tetragonal LiCuIn2Se4 (I-4), (102) face | r²SCAN+rVV10 | surface energy σ: 0.59 J/m^2
cubic AuZnGa (F-43m), (110) face | DFT (r2SCAN) | surface energy σ: 0.94 J/m^2
tetragonal TaFePd6 (P4/mmm), (110) face | DFT (r2SCAN) | surface energy σ: 2.08 J/m^2
LiNd2Si2 (P4/mbm), (110) surface | DFT (r2SCAN) | surface energy σ: 1.07 J/m^2
tetragonal Re2FeGe (I-4m2), (112) face | DFT (r2SCAN) | surface energy σ: 1.52 J/m^2
hexagonal TaRu5 (P-62m), (10-10) face | DFT (r2SCAN) | surface energy σ: 3.06 J/m^2
hexagonal ErAgPb (P-62m), (10-10) face | DFT (r2SCAN) | surface energy σ: 1.09 J/m^2
monoclinic Gd3BiO3 (C2/m), (31-2) face | DFT (r2SCAN) | surface energy σ: 0.73 J/m^2
hexagonal Ti2PbC (P63/mmc), (0001) face | r²SCAN+rVV10 | surface energy σ: 1.63 J/m^2
orthorhombic MnPd2 (Cmmm), (100) face | DFT (r2SCAN) | surface energy σ: 1.71 J/m^2
hexagonal GST-147 (P-3m1), (0001) face | DFT (r2SCAN) | surface energy σ: 0.05 J/m^2
trigonal Ti4CuO2 (P-3m1), (10-12) face | DFT (r2SCAN) | surface energy σ: 1.66 J/m^2
cubic MgS2 (Pa-3), (100) face | DFT (r2SCAN) | surface energy σ: 0.48 J/m^2
monoclinic Ti5TaC5 (Cm), (10-1) face | DFT (r2SCAN) | surface energy σ: 2.08 J/m^2
ilmenite-type sodium niobate, (10-14) face | DFT (LDA) | surface energy σ: 0.68 J/m^2
triclinic Ba8Cu8O19 (P1), (10-1) face | DFT (r2SCAN) | surface energy σ: 0.80 J/m^2
orthorhombic BaSr7Cu16Si8Se32 (I222), (001) face | DFT (r2SCAN) | surface energy σ: 0.32 J/m^2
tetragonal MnNi15Zn4 (P4/mmm), (102) face | DFT (r2SCAN) | surface energy σ: 2.38 J/m^2
wurtzite-derived zinc antimony nitride (Cmc21), (100) face | DFT (r2SCAN) | surface energy σ: 1.21 J/m^2
cubic Na3Pd (Fm-3m), (100) face | DFT (r2SCAN) | surface energy σ: 0.39 J/m^2
orthorhombic K2PdO2 (Immm), (012) face | DFT (r2SCAN) | surface energy σ: 0.68 J/m^2
tetragonal LaZn2Al2 (I4/mmm), (112) face | DFT (r2SCAN) | surface energy σ: 1.18 J/m^2
monoclinic Ca2Rh3Si5 (C2/c), (021) face | DFT (r2SCAN) | surface energy σ: 1.37 J/m^2
Be8Cd8Ge16SbP31 (P1), (010) surface | DFT (r2SCAN) (remark: may be polar) | surface energy σ: 0.94 J/m^2